1. hexagonal MoN (space group P63/mmc), dilute Si solute: r²SCAN (remark: it replaces Mo) solution enthalpy at the solid solubility limit 3.65 eV, ΔV -3.6 Å³ per solute atom